Simulation summary

C8H10K2N2Zn (C2/c), (100) surface plane, terminated by a half layer of K, with H beneath, from the bulk band edges by r²SCAN+rVV10 -> EA 0.68 eV
Cu2CdSnTe4 (I-42m), Cd on Cu's site, in the growth that favours it most by r²SCAN+rVV10 with HSE06 band edges -> formation energy (EF = Eg/2) 0.40 eV
BaSi6ON8 (Imm2), Mn_Si defect, site multiplicity 8, Wyckoff letter e, coordinates 0.2 0.34 0.97 by r²SCAN with HSE06 band edges -> spectral width of the emission at T = 300 K (h⁺ capture, initial q = -2) 0.67 eV
C36 HfZn2 (P63/mmc), (10-11) surface plane, Zn-terminated, with HfZn2 beneath and, on the other side, Hf-terminated, with Hf and Zn beneath by r2SCAN -> surface energy averaged over both terminations 1.77 J/m2, half the trace of the mean surface stress tensor (tensile positive) 1.5 N/m
In3TeSe3 (R-3), (0001) surface plane, terminated by 3 Se, with 3 In beneath by r²SCAN+rVV10 -> work function 5.02 eV
wurtzite GaN (P63mc), nearest-neighbor Ge_Ga–Si_Ga pair by HSE06 -> net spin moment at charge +2 0 μB
GaAlN2 (I-42d), N on Al's site by r²SCAN with HSE06 band edges -> (2+/1+) CTL above the VBM 1.18 eV, (2+/1+) CTL below the CBM 3.05 eV, (1+/0) CTL above the VBM 2.41 eV, (1+/0) CTL below the CBM 1.82 eV, (0/1-) CTL above the VBM 2.62 eV, (0/1-) CTL below the CBM 1.61 eV
YAl2Ge2 (P-3m1), (10-12) surface plane, Ge-terminated, with Al beneath by r2SCAN -> work function 4.16 eV